Computed values

Formula & System & Functional & Remark & E_slab+ads − E_slab − E_ads,free [eV] \\
\hline
SiMe3(NHSiMe3) adsorbed on α-cristobalite SiO2(101) with 4.9 single silanols per nm² & coverage 0.61 × 10¹⁴ cm⁻², molecular state & ωB97M-V//r²SCAN+rVV10 & the same calculation in r2SCAN+rVV10 missed its lab check & -0.91 \\